First-principles data

Calculations on cubic ScNiPdGa [F$\bar{4}$3m, No. 216] with DFT (r2SCAN) yield an interband ε2 (3 eV) of 10 and an interband ε2 (5 eV) of 9.1.
Calculations on orthorhombic Au$_3$GaSi [Cmcm, No. 63] with DFT (r2SCAN) yield an interband ε2 (3 eV) of 8.6 and an interband ε2 (5 eV) of 5.8.
Calculations on Sc8Ge3PSe4 [R-3m] with DFT (r2SCAN) yield an interband ε2 (3 eV) of 9.7 and an interband ε2 (5 eV) of 8.1.
Calculations on hexagonal SrPd$_3$Sn$_2$ [P6/mmm, No. 191] with DFT (r2SCAN) yield an interband ε2 (3 eV) of 7.3 and an interband ε2 (5 eV) of 6.2.
Calculations on Ag3Au7Zn2 [P2/m] with DFT (r2SCAN) yield an interband ε2 (0.5 eV) of 109, an interband ε2 (0.75 eV) of 55, an interband ε2 (1 eV) of 37, an interband ε2 (1.25 eV) of 29, an interband ε2 (1.5 eV) of 18 and an interband ε2 (2 eV) of 7.0.
With DFT (r2SCAN), we obtain for tetragonal Hf$_3$Ru$_2$Ag [P4/mmm, No. 123] an interband ε2 (0.5 eV) of 31, an interband ε2 (0.75 eV) of 26, an interband ε2 (1 eV) of 35, an interband ε2 (1.25 eV) of 32, an interband ε2 (1.5 eV) of 24 and an interband ε2 (2 eV) of 19.
With DFT (r2SCAN), we obtain for orthorhombic TiPd$_2$In$_2$ [Pmmn, No. 59] an interband ε2 (0.5 eV) of 50, an interband ε2 (0.75 eV) of 37, an interband ε2 (1 eV) of 27, an interband ε2 (1.25 eV) of 28, an interband ε2 (1.5 eV) of 36 and an interband ε2 (2 eV) of 21.
With DFT (r2SCAN), we obtain for cubic Co$_3$Ge [Fm$\bar{3}$m, No. 225] an interband ε2 (3 eV) of 17 and an interband ε2 (5 eV) of 7.6.
With DFT (r2SCAN), we obtain for NiRhP [P-62m] an interband ε2 (3 eV) of 16 and an interband ε2 (5 eV) of 8.9.
Calculations on hexagonal Th$_2$AuSi$_3$ [P$\bar{6}$m2, No. 187] with DFT (r2SCAN) yield an interband ε2 (3 eV) of 16 and an interband ε2 (5 eV) of 10.
Calculations on tetragonal Ba$_2$Pt$_3$AgSb$_4$ [P$\bar{4}$m2, No. 115] with r2SCAN+rVV10 yield an interband ε2 (0.5 eV) of 42, an interband ε2 (0.75 eV) of 31, an interband ε2 (1 eV) of 25, an interband ε2 (1.25 eV) of 21, an interband ε2 (1.5 eV) of 15 and an interband ε2 (2 eV) of 8.7.
Calculations on monoclinic Y$_2$NiCu$_2$ [C2/m, No. 12] with DFT (r2SCAN) yield an interband ε2 (0.5 eV) of 81, an interband ε2 (0.75 eV) of 52, an interband ε2 (1 eV) of 37, an interband ε2 (1.25 eV) of 28, an interband ε2 (1.5 eV) of 25 and an interband ε2 (2 eV) of 17.
With DFT (r2SCAN), we obtain for orthorhombic CaInGa$_6$ [Pmm2, No. 25] an interband ε2 (3 eV) of 15 and an interband ε2 (5 eV) of 3.3.
Calculations on orthorhombic ZrBeHg [Cmcm, No. 63] with DFT (r2SCAN) yield an interband ε2 (3 eV) of 12 and an interband ε2 (5 eV) of 7.3.
With DFT (r2SCAN), we obtain for monoclinic Rh$_3$PtB$_2$ [Pm, No. 6] an interband ε2 (3 eV) of 12 and an interband ε2 (5 eV) of 10.
With r2SCAN+rVV10, we obtain for monoclinic AgBi [P2$_1$/m, No. 11] an interband ε2 (0.5 eV) of 44, an interband ε2 (0.75 eV) of 38, an interband ε2 (1 eV) of 32, an interband ε2 (1.25 eV) of 26, an interband ε2 (1.5 eV) of 23 and an interband ε2 (2 eV) of 19.